{"formula": "LiBeB2C2", "sg": "P63/mmc", "xc": "DFT-r2SCAN", "formation energy [eV per atom]": -0.13}
{"formula": "KMoF6", "sg": "Immm, #71", "xc": "r2SCAN+U", "formation energy [eV per atom]": -2.83, "experimental value": "KMoF6 (phase not stated): formation enthalpy -2075 kJ/mol"}
{"formula": "Ni4BeAl2Si3", "sg": "P3m1, #156", "xc": "DFT-PBEsol", "formation energy [eV per atom]": -0.54}
{"formula": "Sr2CaWO6", "sg": "P21/c, #14", "xc": "DFT-HSE06", "formation energy [eV per atom]": -2.84}
{"formula": "Cu3Rh4O8", "sg": "R-3m, #166", "xc": "DFT-r2SCAN", "formation energy [eV per atom]": -0.78}
{"formula": "KIn3Sn", "sg": "P4/nmm", "xc": "DFT-r2SCAN", "formation energy [eV per atom]": -0.25}
{"formula": "Cs2CdIBr3", "sg": "P21/m", "xc": "r2SCAN+rVV10", "formation energy [eV per atom]": -1.57}
{"formula": "Co3V2O8", "sg": "R-3m", "xc": "r2SCAN+U", "formation energy [eV per atom]": -1.90}
{"formula": "Ba3As4O12Br2", "sg": "P-3, #147", "xc": "r2SCAN+rVV10", "formation energy [eV per atom]": -2.04}
{"formula": "YPd2Al", "sg": "P63/mmc, #194", "xc": "DFT-r2SCAN", "formation energy [eV per atom]": -0.96}
{"formula": "gold(I) bromide", "sg": "Cmcm, #63", "xc": "r2SCAN+D4", "formation energy [eV per atom]": -0.07, "experimental value": "AuBr (phase not stated): formation enthalpy -3.34 kcal/mol, or -0.0724 eV/atom (298.15 K)"}
{"formula": "C4Cl6", "sg": "R-3, #148", "xc": "r2SCAN+rVV10", "formation energy [eV per atom]": 0.07}
{"formula": "CsBiFe2O5", "sg": "Pmc21, #26", "xc": "r2SCAN+U", "formation energy [eV per atom]": -1.60}
{"formula": "GdRh6SnB2", "sg": "Fm-3m, #225", "xc": "DFT-r2SCAN", "formation energy [eV per atom]": -0.58}
{"formula": "AgPSe3", "sg": "C2/m, #12", "xc": "r2SCAN+rVV10", "formation energy [eV per atom]": -0.10}
{"formula": "LiBaNbO4", "sg": "Cc, #9", "xc": "DFT-PBE", "formation energy [eV per atom]": -2.72}